DFT results

When a neutral Mg-on-Ge antisite in YbMgGe (Pnma) (24-atom cell, from the pure elements) is calculated with AM05 (remark: doubtful: it includes the strain energy of another functional's geometry), the formation energy is 2.77 eV.